| formula | symmetry | functional | remark | result |
|---|---|---|---|---|
| Ni5O6 | #123 | r2SCAN+U | - | maximum on-site magnetic moment 1.73 μ_B; μ_0M_s 0.00 T; abs((N_↑ − N_↓)/(N_↑ + N_↓)) at E_F 0.0 %; min(E_non-FM) − E_FM -47.8 meV per magnetic atom |
| Re2FeO6 | #136 | r²SCAN | - | maximum on-site magnetic moment 3.56 μ_B; μ_0M_s 0.00 T; abs((N_↑ − N_↓)/(N_↑ + N_↓)) at E_F 0.0 %; min(E_non-FM) − E_FM -99.6 meV per magnetic atom |
| EuO2H | #160 | r2SCAN+rVV10 | the magnetic order is undecided | maximum on-site magnetic moment 5.95 μ_B; μ_0M_s 1.31 T; min(E_non-FM) − E_FM 1 meV per magnetic atom |
| Al7Zn8Mo3V2 | #139 | r²SCAN | - | maximum on-site magnetic moment 0.64 μ_B; μ_0M_s 0.00 T; abs((N_↑ − N_↓)/(N_↑ + N_↓)) at E_F 0.0 %; min(E_non-FM) − E_FM -10 meV per magnetic atom |